crystal & symmetry & case & theory & result \\
\hline
cesium indium chloride CsInCl₂ & Cmcm, no. 63 & +1.5% shear strain between [100] and [001] & PET-MAD-S 1.6 (machine-learned potential) & energy difference ΔE with respect to the unstrained lattice 0.090 meV per atom; shear stress τ 0.043 GPa \\
titanium bismuth iron oxide TiBiFe₂O₆ & R3, no. 146 & +2% biaxial strain in the (0001) plane & CHGNet 0.3.0 (machine-learned potential) & energy difference ΔE with respect to the unstrained lattice 6.090 meV per atom; mean in-plane stress σ∥ (positive = tensile) 4.015 GPa \\